{"formula": "polar orthorhombic ZrO2 whose cation sites are 3.12% La and 3.12% Y, with 1.56% of the O sites vacant to compensate", "case": "stress-free, one quasi-random Zr30LaYO63 cell, uniform polarization reversal with oxygen crossing the cation planes, through Pbcm", "xc": "HSE06 on r2SCAN+rVV10 geometries", "remark": "not checked against measurements", "polarization switching barrier [meV per formula unit]": 153.5}
{"formula": "polar orthorhombic (Pca21) HfO2 with Y on 6.25% of the cation sites and Nb on 6.25% of the cation sites", "case": "stress-free, one quasi-random Hf28Y2Nb2O64 cell, uniform polarization reversal through the tetragonal structure", "xc": "GGA-PBEsol", "remark": "not checked against measurements", "polarization switching barrier [meV per formula unit]": 62.8, "energy of the switched state relative to the initial state, with the dopant sites unchanged [meV per formula unit]": -2.9, "spontaneous polarization Ps (half the switched charge along c) [μC/cm²]": 54.1}
{"formula": "polar orthorhombic (Pca21) ZrO2 with Ca on 3.12% of the cation sites and Mo on 3.12% of the cation sites", "case": "stress-free, one quasi-random Zr30CaMoO64 cell, uniform polarization reversal with the polar and spacer layers swapping roles", "xc": "r²SCAN", "remark": "not checked against measurements", "polarization switching barrier [meV per formula unit]": 26.8, "energy of the switched state relative to the initial state, with the dopant sites unchanged [meV per formula unit]": -0.4, "spontaneous polarization Ps (half the switched charge along c) [μC/cm²]": 48.0}
{"formula": "polar orthorhombic (Pca21) HfO2 with Mg on 3.12% of the cation sites and compensating vacancies on 1.56% of the O sites", "case": "(001) film at 0% biaxial strain, one quasi-random Hf31MgO63 cell, uniform polarization reversal through the tetragonal structure", "xc": "DFT-LDA", "remark": "not checked against measurements; the tetragonal structure is distorted", "polarization switching barrier [meV per formula unit]": 67.0, "energy of the switched state relative to the initial state, with the dopant sites unchanged [meV per formula unit]": 8.9, "spontaneous polarization Ps (half the switched charge along c) [μC/cm²]": 52.8}
{"formula": "wurtzite AlN alloyed with Y at 16.7% of cation sites, with Y filling contiguous (0001) planes in turn", "case": "stress-free, Al40Y8N48 cell, uniform polarization reversal through the layered hexagonal structure", "xc": "HSE06 on r2SCAN+rVV10 geometries", "remark": "not checked against measurements", "polarization switching barrier [meV per formula unit]": 227.3}
{"formula": "polar Pca2₁ phase of ZrO2 with 12.5 cat.% Y and 6.25 cat.% Mo", "case": "stress-free, one quasi-random Zr26Y4Mo2O64 cell, uniform polarization reversal with oxygen crossing the cation planes, through Pbcm", "xc": "GGA-PBEsol", "remark": "not checked against measurements", "polarization switching barrier [meV per formula unit]": 153.0, "energy of the switched state relative to the initial state, with the dopant sites unchanged [meV per formula unit]": 3.0, "spontaneous polarization Ps (half the switched charge along c) [μC/cm²]": 70.8}
{"formula": "La-substituted wurtzite AlN (16.7% cation-site substitution)", "case": "(0001) film at +3% biaxial strain, one quasi-random Al40La8N48 cell, uniform polarization reversal through the layered hexagonal structure", "xc": "r2SCAN+rVV10", "remark": "not checked against measurements", "polarization switching barrier [meV per formula unit]": 300.8, "energy of the switched state relative to the initial state, with the dopant sites unchanged [meV per formula unit]": 8.7, "spontaneous polarization Ps (half the switched charge along c) [μC/cm²]": 109.7}
{"formula": "Y-substituted wurtzite Al0.75Sc0.25N (16.7% cation-site substitution)", "case": "(0001) film at -2% biaxial strain, one quasi-random Al28Sc12Y8N48 cell, lowest unconstrained path found for polarization reversal in 48 formula units", "xc": "DFT-LDA", "remark": "not checked against measurements", "polarization switching barrier [meV per formula unit]": 49.0}
{"formula": "ferroelectric orthorhombic (Pca2_1) HfO2 with 1.56% uncompensated oxygen vacancies (per O site)", "case": "(111) film at 0% biaxial strain, Hf32O63 cell, lowest unconstrained path found for polarization reversal in 32 formula units", "xc": "GGA-PBEsol", "remark": "not checked against measurements; a path that begins at a vacancy wasn't tried", "polarization switching barrier [meV per formula unit]": 52.2}
{"formula": "wz-GaN:Sr,Zr with 8.33% Sr and 8.33% Zr as percentages of all cation sites", "case": "stress-free, one quasi-random Ga40Sr4Zr4N48 cell, lowest unconstrained path found for polarization reversal in 48 formula units", "xc": "HSE06 on r2SCAN+rVV10 geometries", "remark": "not checked against measurements", "polarization switching barrier [meV per formula unit]": 84.9}
{"formula": "wz-AlN", "case": "stress-free, uniform polarization reversal through the layered hexagonal structure", "xc": "HSE06 on r2SCAN+rVV10 geometries", "remark": "not checked against measurements", "polarization switching barrier [meV per formula unit]": 223.6}
{"formula": "Si-doped polar orthorhombic (Pca2_1) HfO2 with Si on 3.12% of the cation sites and uncompensated vacancies on 3.12% of the O sites", "case": "stress-free, one quasi-random Hf31SiO62 cell, uniform polarization reversal with the polar and spacer layers swapping roles", "xc": "DFT-LDA", "remark": "not checked against measurements", "polarization switching barrier [meV per formula unit]": 72.3, "energy of the switched state relative to the initial state, with the dopant sites unchanged [meV per formula unit]": 34.7, "spontaneous polarization Ps (half the switched charge along c) [μC/cm²]": 53.4}
{"formula": "polar Pca2₁ phase of ZrO2 with 3.12 cat.% Ga and 3.12 cat.% Ta", "case": "stress-free, one quasi-random Zr30GaTaO64 cell, lowest unconstrained path found for polarization reversal in 32 formula units", "xc": "r2SCAN+rVV10", "remark": "not checked against measurements", "polarization switching barrier [meV per formula unit]": 21.7}
{"formula": "Lu-substituted wurtzite AlN (8.33% cation-site substitution)", "case": "(0001) film at +3% biaxial strain, one quasi-random Al44Lu4N48 cell, uniform polarization reversal through the layered hexagonal structure", "xc": "r2SCAN+rVV10", "remark": "not checked against measurements", "polarization switching barrier [meV per formula unit]": 195.5, "energy of the switched state relative to the initial state, with the dopant sites unchanged [meV per formula unit]": 0.3, "spontaneous polarization Ps (half the switched charge along c) [μC/cm²]": 112.9}
{"formula": "wurtzite Al0.75Sc0.25N with Ca on 2.08% of the cation sites and Zr on 2.08% of the cation sites", "case": "stress-free, one quasi-random Al34Sc12ZrCaN48 cell, lowest unconstrained path found for polarization reversal in 48 formula units", "xc": "HSE06 on r2SCAN+rVV10 geometries", "remark": "not checked against measurements", "polarization switching barrier [meV per formula unit]": 70.0}
{"formula": "polar orthorhombic (Pca21) Hf0.5Zr0.5O2 with Y on 6.25% of the cation sites, Ge on 3.12% of the cation sites and compensating vacancies on 1.56% of the O sites", "case": "stress-free, one quasi-random Zr15Hf14Y2GeO63 cell, lowest unconstrained path found for polarization reversal in 32 formula units", "xc": "r2SCAN+rVV10", "remark": "not checked against measurements", "polarization switching barrier [meV per formula unit]": 32.0}